First-principles data

r2SCAN meta-GGA predicts that intermetallic Ca₃Pd₄Al₂ [C2/m, monoclinic] has a perceptual lightness L* of 81, a CIELAB a* (+ red, − green) of 2, a colour coordinate b* of 12 and a C* value in CIELAB color space of 12.
r2SCAN meta-GGA predicts that titanium sulfide (Ti₃S₄) [P6₃/m, hexagonal] has a perceptual lightness L* of 67, a CIELAB a* (+ red, − green) of -3, a colour coordinate b* of 3 and a C* value in CIELAB color space of 5.
r2SCAN meta-GGA gives intermetallic HfRu₄Ga₃ [Pmmm, orthorhombic] a perceptual lightness L* of 70, a CIELAB a* (+ red, − green) of -3, a colour coordinate b* of -5 and a C* value in CIELAB color space of 5.
r2SCAN meta-GGA predicts that La2RhAgC [P4/mmm] has a perceptual lightness L* of 80, a CIELAB a* (+ red, − green) of -4, a colour coordinate b* of 9 and a C* value in CIELAB color space of 10.